Relaxed structures from a DFT study of these cases:
- bulk wurtzite Al0.67Sc0.33N; ordered alloy with zigzag chains of the rarer cation, stress-free
- bulk fcc Pt; stress-free
- a shorted capacitor of wurtzite Al0.67Sc0.33N (0001) between Pt(111) electrodes; 8 cation planes thick, ordered alloy with zigzag chains of the rarer cation, fcc Pt strained to fit the film, single domain

They can include metastable forms, forms that only their symmetry keeps from distorting, and reference structures, such as a clean host or a free molecule. Many lattices were held, and may come from another functional. Learned potentials proposed many of the starting structures, and made any amorphous part.

A periodic stack of film and electrode (14 Al, 3 In, 24 N, 20 Pt and 7 Sc atoms), relaxed in r2SCAN+rVV10 with its third lattice vector free:
68
Lattice="5.6364 0 0 -2.8182 4.9051 0 0.5501 -0.8378 31.9454" pbc="T T T"
N 2.907 1.787 1.837
N 0.089 3.144 1.839
N 5.503 0.013 1.928
Sc 1.933 0.013 2.385
Al -0.939 1.678 2.431
Al 1.88 3.252 2.431
N -1.009 1.781 4.312
N 1.81 3.148 4.311
N 2.027 0.012 4.509
Sc 5.581 0.012 4.899
Al 2.845 1.696 4.934
Al 0.027 3.234 4.934
N 2.924 1.794 6.811
N 0.106 3.137 6.811
N 5.511 0.013 7.019
Sc 1.966 0.013 7.381
Al -0.935 1.698 7.444
Al 1.883 3.233 7.446
N 4.623 1.796 9.313
N 1.804 3.135 9.314
N 2.039 0.013 9.52
Sc 5.576 0.013 9.877
Al 2.849 1.702 9.947
Al 0.031 3.229 9.948
N 2.933 1.81 11.814
N 0.115 3.122 11.814
N 5.496 0.014 12.015
Sc 1.971 0.014 12.325
Al -0.936 1.701 12.458
Al 1.882 3.232 12.458
N -1.007 1.808 14.338
N 1.812 3.127 14.337
N 2.07 0.015 14.415
Sc 5.622 0.014 14.83
Al 2.846 1.673 14.943
Al 0.029 3.262 14.942
N 2.86 1.703 16.836
N 0.044 3.227 16.835
N 5.581 0.01 16.911
In 1.909 0.01 17.583
In 4.705 1.662 17.869
In 1.886 3.261 17.875
Pt 4.706 -0.002 20.239
Pt 0.504 2.431 20.221
Pt 3.325 2.46 20.23
Pt 1.907 -0.003 20.28
Pt 1.915 1.639 22.528
Pt 4.733 1.629 22.512
Pt 0.5 4.075 22.529
Pt 3.31 4.083 22.526
Pt 3.331 0.813 24.75
Pt 0.507 0.821 24.762
Pt -0.887 3.272 24.752
Pt 1.923 3.259 24.756
Pt 4.692 -0.023 26.959
Pt 1.954 0.058 26.978
Pt 3.392 2.409 26.953
Pt 0.528 2.461 27.024
Pt 3.338 4.074 28.996
Pt -0.789 1.495 29.299
Pt 2.027 1.753 29.307
Pt 0.358 4.063 29.379
N -0.506 1.027 31.313
N 2.313 2.228 31.315
N 2.675 -0.826 31.471
Sc 6.154 -0.825 31.678
Al 3.388 0.841 31.91
Al 0.569 2.413 31.914

A periodic stack of film and electrode (14 Al, 3 In, 24 N, 20 Pt and 7 Sc atoms), relaxed in r2SCAN+rVV10 with its third lattice vector free:
68
Lattice="5.6364 0 0 -2.8182 4.9051 0 -0.4467 -2.1189 32.1137" pbc="T T T"
N 2.989 1.854 1.816
N 0.167 3.057 1.8
Sc 1.974 0 2.129
N 5.456 0.002 2.109
Al -0.913 1.696 2.451
Al 1.896 3.215 2.464
N -0.99 1.798 4.32
N 1.827 3.111 4.328
N 2.073 0.001 4.434
Sc -0.002 0.002 4.753
Al 2.865 1.661 4.889
Al 0.046 3.246 4.89
N 2.938 1.773 6.774
N 0.119 3.132 6.775
N -0.104 0.001 6.955
Sc 1.976 0 7.277
Al -0.916 1.679 7.35
Al 1.903 3.226 7.349
N -0.993 1.782 9.236
N 1.826 3.123 9.235
N 2.057 0 9.457
Sc -0.038 0 9.733
Al 2.869 1.687 9.831
Al 0.051 3.219 9.829
N 2.95 1.789 11.712
N 0.132 3.116 11.711
N -0.111 0 11.917
Sc 1.988 0 12.18
Al -0.914 1.684 12.306
Al 1.904 3.222 12.308
N -0.988 1.784 14.188
N 1.831 3.12 14.192
N 2.069 -0.001 14.357
Sc -0.016 0.002 14.655
Al 2.87 1.672 14.774
Al 0.049 3.231 14.774
N 2.941 1.774 16.661
N 0.121 3.127 16.66
N -0.128 0.003 16.837
Sc 1.97 -0.003 17.248
Al -0.917 1.679 17.275
Al 1.905 3.228 17.252
Pt 0.156 0.118 19.608
Pt 2.984 0.112 19.737
Pt -1.246 2.553 19.656
Pt 1.578 2.564 19.661
Pt 4.404 -0.714 21.949
Pt 1.555 -0.706 21.959
Pt 0.15 1.731 21.958
Pt 2.973 1.751 21.979
Pt 0.168 -1.522 24.194
Pt 2.966 -1.53 24.177
Pt -1.26 0.928 24.205
Pt 1.554 0.939 24.2
Pt 0.137 0.105 26.409
Pt 2.976 0.105 26.396
Pt 1.563 2.592 26.413
Pt -1.249 2.555 26.474
Pt 1.555 -0.77 28.665
Pt 0.1 1.776 28.725
Pt 3.01 1.797 28.686
Pt 4.36 -0.682 28.778
N 1.598 0.907 29.73
N 4.268 -0.529 30.852
In 2.339 -0.264 31.733
In -0.302 1.12 31.686
In 2.158 2.689 31.946
N 1.384 -2.081 31.965
